wurtzite AlN in P63mc, C on N's site, charge -1, no free-carrier scattering, 1e20 defects/cm³, averaged over directions / PBEsol (partly with r²SCAN force constants) + T-matrix and Boltzmann transport (remark: the same calculation in r2SCAN missed its lab check on dopants that give free carriers; the defect's scattering is probably a little low; the change in the bonds probably reaches beyond the atoms calculated) / κ_L at 200 K: 501 W/m-K / κ_L at 400 K: 184 W/m-K / κ_L at 600 K: 112 W/m-K